Computed values

1. Li4Pd2GaAl [P-6m2]: r²SCAN energy of formation -0.45 eV/atom
2. trigonal ordered Hf₀.₈Ti₀.₂SSe [No. 156]: SevenNet-0+D3(BJ) (machine-learned potential) energy of formation -1.47 eV/atom
3. rhombohedral Ga₂In₅As₂Sb₅ [No. 160]: optB88-vdW (remark: doubtful: it includes the strain energy of another functional's geometry) energy of formation -0.13 eV/atom
4. cubic Lu₂CaO₄ [No. 227]: MS1 energy of formation -3.47 eV/atom
5. tetragonal ordered Hf₀.₅Ti₂.₅Si₂ [No. 83]: HSE (remark: doubtful: it includes the strain energy of another functional's geometry) energy of formation -0.81 eV/atom
6. rhombohedral MoHf₃N₃ [No. 160]: r²SCAN energy of formation -1.15 eV/atom
7. monoclinic ordered Hf₀.₇₅Ti₀.₂₅S₁.₅Se₀.₅ [No. 12]: vdW-DF (remark: doubtful: it includes the strain energy of another functional's geometry) energy of formation -1.63 eV/atom
8. InGaAl2P4 [P222]: HSE (remark: doubtful: it includes the strain energy of another functional's geometry) energy of formation 0.02 eV/atom
9. Co5Ni3Pt2 [Amm2]: r²SCAN (remark: doubtful: it includes the strain energy of another functional's geometry) energy of formation -0.03 eV/atom
10. hexagonal TiW₂Se₆ [No. 187]: TM (remark: doubtful: it includes the strain energy of another functional's geometry) energy of formation -0.73 eV/atom
11. orthorhombic TiSi [No. 65]: r²SCAN energy of formation -0.54 eV/atom; vs experimental value: TiSi (orthorhombic, Pnma): formation enthalpy -39.2 kcal/mol
12. trigonal Pt₂VSe₃Te₃ [No. 156]: r²SCAN+D3(BJ) energy of formation -0.49 eV/atom
13. RbFeSe2 [C2/c]: r²SCAN (remark: doubtful: it includes the strain energy of another functional's geometry) energy of formation -0.93 eV/atom
14. tetragonal BiIn₂S [No. 123]: RPA@r²SCAN energy of formation -0.23 eV/atom
15. orthorhombic SnKScS₄ [No. 74]: AM05 (remark: doubtful: it includes the strain energy of another functional's geometry) energy of formation -1.12 eV/atom
16. PdAuAl2 [P4/mmm]: GGA-PBEsol energy of formation -0.61 eV/atom